amorphous phase of In-Ga-Zn-O with 1:4:1 cation stoichiometry, O atom (bonded to 3 Ga and 1 Zn; 2.94 Å from the defect) at an O vacancy holding one H (charge +1; as H on metal; the missing O was bonded to 1 In and 3 Ga; nearest metals Ga at 1.9 Å, Ga at 2.1 Å, Ga at 2.5 Å, In at 2.5 Å and Ga at 3.2 Å) by HSE06 on r2SCAN geometries (remark: such values missed their lab check; a learned potential made the glass) => C_Q(¹⁷O) 3.28 MHz
amorphous indium-gallium oxide (2:1 In:Ga), O atom (bonded to 2 In and 1 Ga; 2.53 Å from the defect) at an O vacancy (charge 0; the missing O was bonded to 4 In; nearest metals In at 1.8 Å, In at 1.9 Å, In at 2.4 Å, In at 2.5 Å and Ga at 3.5 Å) by r2SCAN (remark: such values missed their lab check; a learned potential made the glass) => C_Q(¹⁷O) 3.71 MHz, asymmetry parameter of the nuclear quadrupole interaction 0.13
amorphous phase of In-Ga-Zn-O with 2:3:1 cation stoichiometry, O atom (bonded to 2 Ga and 1 Zn; to 2 Ga without the defect; 3.18 Å from the defect) at an O vacancy (charge 0; the missing O was bonded to 2 In, 1 Ga and 1 Zn; nearest metals In at 1.9 Å, Ga at 2.2 Å, Zn at 2.4 Å, In at 2.8 Å and Ga at 3.5 Å) by HSE06 on r2SCAN geometries (remark: such values missed their lab check; a learned potential made the glass) => C_Q(¹⁷O) -5.54 MHz
amorphous gallium-zinc oxide (1:1 Ga:Zn), O atom (bonded to 2 Ga and 1 Zn; to 2 Ga and 2 Zn without the defect; 2.78 Å from the defect) at an O vacancy (charge 0; the missing O was bonded to 1 Ga and 2 Zn; nearest metals Zn at 1.4 Å, Ga at 1.7 Å, Zn at 1.9 Å, Ga at 3.1 Å and Ga at 3.4 Å) by HSE06 on r2SCAN geometries (remark: such values missed their lab check; a learned potential made the glass) => C_Q(¹⁷O) 4.19 MHz